Computed values

Formula, Symmetry, System, Theory, Result, measured
LaMg2NbO6, No. 12, -, PBE, crystal density 4.553 g/cc; nearest-neighbor distance averaged over all atoms 2.025 Å; unit cell dimension a 10.98 Å; lattice parameter b 5.411 Å; lattice constant c 5.231 Å; conventional unit cell angle β 117.9 °, -
Mn3Ge, Pm-3m, -, PBEsol, crystal density 8.500 g/cc; nearest-neighbor distance averaged over all atoms 2.541 Å; unit cell dimension a 3.593 Å; average nearest-neighbor distance at the 12-coordinate Mn site 2.541 Å, -
PbSe2Sn, No. 166, -, r2SCAN, crystal density 7.071 g/cc; nearest-neighbor distance averaged over all atoms 3.035 Å; unit cell dimension a 4.313 Å; lattice constant c 21.16 Å; average nearest-neighbor distance at the 6-coordinate Pb site 3.084 Å, -
B3 zinc oxide, -, -, PBE, crystal density 5.450 g/cc; nearest-neighbor distance averaged over all atoms 2.004 Å; unit cell dimension a 4.629 Å; average nearest-neighbor distance at the 4-coordinate O site 2.004 Å, "a = 4.463 Å (zinc blende); ZnO (hexagonal, P63mc): density = 5.66 g/cm³"
FeNi2O6P, No. 146, -, PBE, crystal density 5.450 g/cc; nearest-neighbor distance averaged over all atoms 1.808 Å; unit cell dimension a 4.814 Å; average nearest-neighbor distance at the 6-coordinate P site 1.743 Å, -
Ba2BiNbO6, No. 123, -, PBE, crystal density 6.876 g/cc; nearest-neighbor distance averaged over all atoms 2.271 Å; unit cell dimension a 4.331 Å; lattice constant c 8.658 Å; average nearest-neighbor distance at the 12-coordinate Ba site 3.065 Å, -
MgZnO2, P4mm, -, rev-vdW-DF2, crystal density 3.278 g/cc; nearest-neighbor distance averaged over all atoms 2.000 Å; unit cell dimension a 3.999 Å; lattice constant c 3.854 Å; average nearest-neighbor distance at the 4-coordinate Zn site 2.000 Å, -
vacancy-ordered double perovskite rubidium hexabromostannate, -, under biaxial strain of -1.5% in the (001) plane, r2SCAN, crystal density 4.172 g/cc; nearest-neighbor distance averaged over all atoms 2.869 Å; min. Rb–1NN distance 3.746 Å; longest center-to-vertex distance in the Rb coordination polyhedron 3.803 Å; strain perpendicular to the (001) plane 1.522 %, -
Sn, I4/mmm, -, PBEsol, crystal density 5.328 g/cc; nearest-neighbor distance averaged over all atoms 2.824 Å; unit cell dimension a 7.996 Å; lattice constant c 4.630 Å; average nearest-neighbor distance at the 4-coordinate Sn site 2.839 Å, "Sn (body-centred tetragonal, I41/amd): density = 7.28 g/cm³"
NbO6Sn2Zr, No. 123, -, PBEsol, crystal density 6.334 g/cc; nearest-neighbor distance averaged over all atoms 2.188 Å; unit cell dimension a 4.079 Å; lattice constant c 8.154 Å; average nearest-neighbor distance at the 12-coordinate Sn site 2.884 Å, -
CCr3Hf2N4, No. 166, -, r2SCAN, crystal density 9.364 g/cc; nearest-neighbor distance averaged over all atoms 2.165 Å; unit cell dimension a 3.104 Å; lattice constant c 37.05 Å; average nearest-neighbor distance at the 6-coordinate Cr site 2.138 Å, -
AuPd, No. 139, -, r2SCAN, crystal density 15.51 g/cc; nearest-neighbor distance averaged over all atoms 2.814 Å; unit cell dimension a 4.006 Å; lattice constant c 16.20 Å, -